an isolated pair of neutral Lu and Hg atoms (lowest electronic state found, the interaction energy over the bare nuclei's repulsion) was studied in scalar-relativistic r²SCAN (remark: not checked against measurements), where its screening function (1 Å apart) equals 0.00375, its screening function (1.1 Å apart) equals 0.00259, its screening function (1.2 Å apart) equals 0.00182, its screening function (1.3 Å apart) equals 0.00129, its screening function (1.4 Å apart) equals 0.000920 and its screening function (1.5 Å apart) equals 0.000660.